Computed values

Task: estimate the HSE06 on r2SCAN geometries result for an O vacancy holding one H (charge 0; as H on metal; the missing O was bonded to 3 In; nearest metals In at 2.1 Å, In at 2.1 Å, In at 2.2 Å, In at 3.1 Å and Zn at 3.5 Å) in amorphous indium zinc oxide with an atomic In:Zn ratio of 5:1 (remark: not checked against measurements; a learned potential made the glass; the structure isn't a minimum in HSE06; it may ionize in a larger cell; this form is never the stable one in HSE06).
Answer: overall ESR hyperfine broadening from In, Ga and H nuclei (standard deviation σ) 313.3 mT, standard deviation of the full EPR spectrum due to In, Ga and H hyperfine splittings excluding the largest-contributing nucleus 80.2 mT and normalized participation ratio of the spin density (~170-atom cell) 0.044

Task: estimate the r2SCAN with a full core hole result for an O atom (neighbours Ga at 1.92 Å (which has 5 O), In at 2.09 Å (5 O), In at 2.16 Å (6 O), In at 2.47 Å (5 O); 3.69 Å from the defect) at an O vacancy (charge +2; the missing O was bonded to 2 In and 2 Ga; nearest metals In at 2.2 Å, Ga at 2.2 Å, Ga at 2.3 Å, In at 2.4 Å and In at 3.0 Å) in non-crystalline In–Ga–Zn oxide with [In]:[Ga]:[Zn] = 3:2:1 (1 eV broadening, energy scale calibrated to ZnO's measured peak) (remark: such values missed their lab check; a learned potential made the glass; includes a lasting rearrangement of the glass).
Answer: O K-edge onset energy (σ = 0.25 Mb) 531.86 eV, intensity-weighted mean energy of the O K-edge absorption (528–548 eV) 538.69 eV, energy position of peak 1 of 5 in the O K-edge X-ray absorption near-edge structure 533.3 eV, energy position of oxygen K-edge XANES peak 2 of 5 536.1 eV, energy position of peak 3 of 5 in the O K-edge absorption spectrum 538.1 eV and X-ray absorption peak energy E$_p$ (O K edge, 4th of 5 peaks) 543.9 eV